Simulation summary

PBE gives the (11-20) ordered Hf₀.₅Zr₀.₅N surface (P-6m2, #187) (d_slab = 4.7 Å) a work function of 3.07 eV.
AM05 gives nickel zirconium phosphide (NiZrP₂) (P4/nmm, #129) a density of states within about 0.2 eV of the Fermi level of 0.426 states/eV per atom.
SevenNet-l3i5 (machine-learned potential) predicts that the Cu-Bi compound CuBi₂ (I4/mcm, #140) (remark: without LO-TO splitting) has a top optical phonon of 92 cm-1.
PBEsol gives the (001) epsilon-cobalt monosilicide surface (d_slab = 6.6 Å) a mean distance to the nearest neighbour of 2.289 Å, a distance between the film's outermost nuclei of 5.095 Å and a shortest distance between two atoms of 2.268 Å.
LDA gives PbGeSe2 (I41/amd) an energy of formation of -0.33 eV/atom.
optB88-vdW gives a neutral native selenium interstitial in Se₂Te₂VW (P-6m2, #187) (relative to the pure elements, supercell of 24 atoms) (remark: doubtful: it includes the strain energy of another functional's geometry) a defect formation energy of 1.67 eV.
MACE-MPA-0 (machine-learned potential) gives In substituting for Cd in chalcopyrite CdSiAs2 (I-42d) (1 in 8) a substitution energy of 0.08 eV.
PBE+D3(BJ) predicts that an isolated sheet of titanium tin selenide (TiSnSe₄) (C2/m, #12) (1-layer-thick film) has a density of states within about 0.2 eV of the Fermi level of 0.209 states/eV per atom.
LDA predicts that B2 LiMg (Pm-3m, #221) has a density of states within about 0.4 eV of the Fermi level of 0.407 states/eV per atom, a shear modulus (Hill average) of 18.89 GPa, a Young's modulus (Hill average) of 46.49 GPa, a Poisson's ratio (Hill average) of 0.231, a longitudinal speed of sound in a polycrystal of 6.276 km/s and a transverse speed of sound in a polycrystal of 3.714 km/s.
PBEsol gives Al₃AsGa₂InP₅ (Cm, #8) a volume of 21.5 Å³/atom.
PBE gives ordered Si₂.₅Ge₀.₅N₄ (Pm, #6) a density of 3.517 g/cm³, a mean distance to the nearest neighbour of 1.751 Å, a lattice constant a of 7.723 Å, a lattice constant b of 2.957 Å, a lattice constant c of 7.746 Å and a β of the conventional cell of 119.8 °.
PBEsol gives the (311) face of Co-Cu compound CoCu₂ (Fm-3m, #225) (d_slab = 8.2 Å) a net moment of 0.58 μB/atom.
r2SCAN0 predicts that a neutral vacancy on the oxygen sublattice (3-fold site) in GeO₄Pb (Cmmm, #65) (periodic cell with 24 atoms) has a calculated widest gap near the Fermi level of 1.620 eV and a calculated gap between filled and empty levels of 1.620 eV.
PBE gives the (100) surface of CdZn4S5 (I-4m2) (7.8 Å film) a mean distance to the nearest neighbour of 2.325 Å, a distance between the film's outermost nuclei of 6.366 Å and a shortest distance between two atoms of 2.288 Å.
LDA predicts that the (0001) hexagonal vanadium disilicide surface (d_slab = 12.6 Å) (remark: doubtful) has a work function of 4.37 eV. Experimentally, VSi2 (P6222) has a work function of 3.2 eV (298 K).
LDA gives the (001) rock-salt aluminum nitride surface (d_slab = 22.2 Å) (remark: doubtful: it includes the strain energy of another functional's geometry) a surface energy of 1.74 J/m2.
r2SCAN predicts that the (110) face of strontium calcium osmium hydride (SrCaOsH₆) (F-43m, #216) (d_slab = 10.4 Å) has an ionization energy of 4.05 eV.
SevenNet-0 (machine-learned potential) gives rubidium potassium tin oxide (RbKSn₂O₃) (R-3m, #166) a bulk modulus of 19 GPa.
SevenNet-0 (machine-learned potential) predicts that CoNiSi4 (R-3m) has a volume of 13.1 Å³/atom.
PBEsol predicts that the (11-20) face of tantalum tungsten nitride (TaWN₂) (P3m1, #156) (d_slab = 4.6 Å) has a calculated band gap of 0.00 eV.
PBEsol gives hcp cadmium a resistivity times mean free path, ρλ (along c) of 10.80 10⁻¹⁶ Ω m².
PBEsol predicts that the (010) face of ruthenium iridium oxide (RuIrO₄) (Cmmm, #65) (d_slab = 12.6 Å) has a work function of 5.89 eV.
rSCAN predicts that the Li-Y-Hf-Zr compound LiYHfZr (P3m1, #156) has an energy of formation of 0.20 eV/atom.
PBEsol gives a silicon dopant on a hafnium site in t-hafnium oxide (12.5% Si doping, +3% biaxial strain in the (001) plane) a lattice constant a of 3.659 Å, a lattice constant c of 4.918 Å, a mean distance from the doped site to its 4 nearest neighbours of 1.709 Å and a change in volume per atom of -3.158 %.